Calculated properties

r²SCAN+SOC gives a neutral Zn vacancy (5-fold site) in Ca2Ag4Zn3Al in P-4m2 (30-atom cell) a density of states within about 0.4 eV of the Fermi level of 0.416 states/eV per atom.